Calculated properties

| Formula | Space group | Theory | Remark | Formation enthalpy [eV per atom] |
|---|---|---|---|---|
| tetragonal Zr₈In | I4/mmm, tetragonal | r2SCAN | - | -0.11 |
| triclinic CuAgCd₂Ga₂Se₆ | P1, triclinic | r2SCAN+rVV10 | - | -0.57 |
| monoclinic LuAlTa₂O₈ | P2/m, monoclinic | LDA | doubtful: it includes the strain energy of another functional's geometry | -3.34 |
| trigonal MgAgInSn | P3m1, trigonal | r2SCAN | - | -0.02 |
| rhombohedral In₇N₂P₄As | R3m, rhombohedral | AM05 | doubtful: it includes the strain energy of another functional's geometry | -0.03 |
| tetragonal In₅AlSb₆ | P4̄m2, tetragonal | LDA | - | -0.12 |
| tetragonal B₂PN | P4̄m2, tetragonal | TM | - | -0.30 |
| rhombohedral ordered Hg₀.₂₅Zn₀.₇₅Te | R3m, rhombohedral | WC | doubtful: it includes the strain energy of another functional's geometry | -0.30 |
| orthorhombic BeHgCdO₃ | Imm2, orthorhombic | SevenNet-0 (machine-learned potential) | - | -1.16 |
| trigonal In₂Ga₄N₃Sb₃ | P3m1, trigonal | r2SCAN+SOC | - | 0.07 |
| tetragonal IrCo₂GeSi₂ | P4mm, tetragonal | PET-OMat-S (machine-learned potential) | - | -0.29 |
| 2H-silver aluminate | - | SCAN | doubtful: it includes the strain energy of another functional's geometry | -2.26 |